a-InGaZnO₄ obtained at a quenching rate of 270 K ps⁻¹, Ga atom (bonded to 4 O; 2.47 Å from the defect) at interstitial H (charge -1; as a hydroxyl; nearest metals Ga at 2.5 Å, Ga at 2.6 Å, Zn at 2.6 Å, In at 2.7 Å and Ga at 2.8 Å)
functional: HSE06 on r2SCAN geometries
remark: such values missed their lab check; a learned potential made the glass; it may ionize in a larger cell; metals trap two of the electrons, and in HSE06 such forms are almost never as stable as charge +1; includes a lasting rearrangement of the glass
⁷¹Ga NMR quadrupolar coupling parameter C_Q: -13.3 MHz

amorphous InGaZnO_x (In/Ga/Zn molar ratio 1/2/1), O atom (bonded to 1 In, 2 Ga and 1 Zn; 2.80 Å from the defect) at interstitial H (charge -1; as H on metal; nearest metals Ga at 1.6 Å, Zn at 2.1 Å, Ga at 2.7 Å, Ga at 3.1 Å and Ga at 3.2 Å)
functional: HSE06 on r2SCAN geometries
remark: such values missed their lab check; a learned potential made the glass; usually not the lowest form at this charge; includes a lasting rearrangement of the glass
¹⁷O quadrupole coupling constant (C_Q): -2.65 MHz

substitutional Pd on the Pt site in freestanding 1T-PtS₂ monolayer
functional: dielectric-dependent range-separated hybrid r2SCAN
remark: such values missed their lab check
(0/-) CTL above the VBM: 2.68 eV
(0/-) CTL below the CBM: 0.48 eV
ε(0/-1) vs. vacuum: -4.59 eV

the gas-phase dissociative electron attachment e⁻ + SnCl(OMe) → SnCl + OCH3⁻
functional: ωB97M-V//ωB97X-D3(BJ)
remark: not checked against measurements
thermochemical threshold E_th(0 K): 1.92 eV

bare, unpassivated (100) TiN, C atom (bonded to 3 H and C) of intact adsorbed butanal, coverage 0.86 × 10¹⁴ cm⁻²
functional: PBEsol ΔSCF on r2SCAN+rVV10 geometries
remark: its lab check passed, but had no case like this; the hole is probably overscreened in this small cell; a charge-transfer final state, so the main line may lie higher
C 1s core-electron binding energy (CEBE) from E_F on a scale anchored to one measured line: 285.91 eV

polar orthorhombic (Pca21) HfO₂ with In on 12.5% of the cation sites and compensating vacancies on 3.12% of the O sites, 0 GPa, Hf₂₈In₄O₆₂ quasirandom supercell, single configuration
functional: DFT (r2SCAN)
remark: not checked against measurements
lattice constant a: 5.247 Å
lattice parameter b: 5.053 Å
lattice parameter c: 5.088 Å

theta-aluminum(III) oxide, substitutional magnesium impurity at the aluminum site next to hydrogen at an interstitial site (Mg_Al–Hᵢ), ground-state structure at each charge state q
functional: HSEsol
remark: not checked against measurements
(+/0) CTL above the VBM: 0.10 eV
dε(+1/0)/dP, referenced to the VBM: -7 meV/GPa
∂(E_CBM − ε(+1/0))/∂P: 52 meV/GPa

substitutional Hf impurity at a lattice site 4.4 Å beneath the (111) surface of Ir
functional: RPBE on rescaled rev-vdW-DF2 geometries
remark: the same calculation in rev-vdW-DF2 missed its lab check on pure metals
E_f(Hf_Ir) with respect to solid Hf and Ir: -2.35 eV

reaction H2* + Br* → HBr* + H* on Si/Ti-terminated C54-TiSi2(131) (axes a < b < c)
functional: harmonic transition-state theory on r2SCAN+rVV10//rev-vdW-DF2
remark: the same calculation in rev-vdW-DF2 missed its lab check on barriers; DFT didn't follow the whole path
log10 of the forward rate constant in site⁻¹ s⁻¹ at 200 °C and unit coverages: -9.6
log10 of the forward rate constant in site⁻¹ s⁻¹ at 300 °C and unit coverages: -5.7
log10 of the forward rate constant in site⁻¹ s⁻¹ at 400 °C and unit coverages: -2.9

3C-carborundum (F4̄3m), arsenic at an interstitial site (Asᵢ), q = +5, defect density 1×10²⁰ cm⁻³, without phonon-carrier scattering
functional: r2SCAN + T-matrix and Boltzmann transport
remark: this method missed its lab check on dopants that give free carriers; the defect's scattering is probably a little low; may not be converged in the phonon mesh
lattice thermal conductivity at room temperature with a boundary scattering length of 20 nm: 23.1 W/mK
lattice thermal conductivity at room temperature with a boundary scattering length of 100 nm: 43.5 W/mK
lattice thermal conductivity at room temperature with a boundary scattering length of 1000 nm: 76.4 W/mK

vapor-phase elimination of atomic Cl from ZrClI to give ZrI
functional: ωB97M-V//ωB97X-D3(BJ)
remark: not checked against measurements; a ground state's spin is unsure
energy required to break the bond at T = 0 K: 5.33 eV

O(2×1)/Mo(110) with threefold-hollow adsorption at θ_O = 0.5, surface Mo atom (bonded to O and 10 Mo, and to C of the adsorbate; 1.0 Å below the adsorbate-free surface's top heavy atom) beside reacted GaEt3 (split into C4H10Ga (on O) and C2H5 (on Mo)), coverage 0.89 × 10¹⁴ cm⁻²
functional: r2SCAN ΔSCF on r2SCAN+rVV10 geometries
remark: its lab check passed, but had no case like this; other products may be lower
Mo 3d5/2 core-electron binding energy (CEBE) from E_F on a scale anchored to one measured line: 228.18 eV
binding energy offset of the molybdenum 3d5/2 photoemission peak from the substrate's own peak: 0.28 eV
initial-state contribution to the Mo 3d5/2 core-level shift relative to the substrate peak: 0.36 eV
Mo 3d5/2 core-level shift from the substrate line (final-state part only): -0.08 eV

clean Si(001)-2×1, strained by +3.0% in its plane, neutral Ge atom on Si's site, 2.51 nm² cell
functional: RPBE//r2SCAN+rVV10
remark: r2SCAN+rVV10 missed its lab check
segregation energy from the ninth to the top atomic layer, negative if favourable: -0.40 eV
segregation energy from the ninth to the second atomic layer, negative if favourable: -0.05 eV
ΔE(9→3) between dimer rows, negative when favorable: -0.07 eV
third-layer segregation energy under a dimer row, referenced to the ninth layer, negative if favourable: 0.03 eV
E_seg(9→4), inter-row site, negative = favourable: -0.05 eV
E(layer 4, under a dimer row) − E(layer 9): 0.03 eV

gallium mononitride (GaN), substitutional boron impurity at the gallium site next to the nitrogen self-interstitial (B_Ga–Nᵢ), Q = +2, S = 1/2, point group ~Cs
functional: r2SCAN on HSE06 geometries
net unpaired spin on all boron atoms combined: -0.01 electrons
net unpaired spin on all gallium atoms combined: 0.10 electrons
net unpaired spin on all nitrogen atoms combined: 0.91 electrons

F in place of one Ti atom 0.2 Å below the Si/Ti-terminated Ti5Si3(0001) surface, F relaxes off the site
functional: rev-vdW-DF2
remark: this method missed its lab check on pure metals
substitution energy of F for Ti (F referenced to gas-phase HF minus ½ H₂, Ti to solid Ti): -0.59 eV
segregation energy relative to the equivalent site 5.1 Å below the surface (negative if this site is favored): -2.07 eV

AlSrGe (P6̄m2), r2SCAN-relaxed structure
functional: HSE06 + Boltzmann transport with a constant mean free path
remark: the same calculation in r2SCAN missed its lab check; the lattice has imaginary phonons at 295 K in one or more functionals; the mean Hall coefficient's sign depends on the scattering that is assumed
ordinary R_H at 295 K (H ∥ a, low-field limit, negative if electron-like): -0.620 ×10⁻¹⁰ m³/C
low-field ordinary Hall coefficient R_H at 295 K for B ∥ c: -2.67 ×10⁻¹⁰ m³/C
ordinary R_H at 295 K (low-field limit, directional average, negative if electron-like): -1.30 ×10⁻¹⁰ m³/C